lanthanum rhodium palladium silicide (La₂Rh₃PdSi₄) (space group P-4m2) | r²SCAN | 5d-projected local density of states at the Fermi level per eV per lanthanum atom 0.84 | 4f-projected local density of states at the Fermi level per eV per lanthanum atom 0.085 | 4d-projected local density of states at the Fermi level per eV per rhodium atom 0.67 | 4d-projected local density of states at the Fermi level per eV per palladium atom 0.53 | 3p-projected local density of states at the Fermi level per eV per silicon atom 0.51
magnesium manganese chloride (MgMn₃Cl₈) (space group R-3m) | r2SCAN+U+rVV10 | 3d-projected electron count per Mn site in the occupied bands 5.2 | manganese 3d band centre (filled states only, valence band top at zero) -2.77 eV | 3p-projected electron count per Cl site in the occupied bands 5.6 | chlorine 3p band centre (filled states only, valence band top at zero) -2.57 eV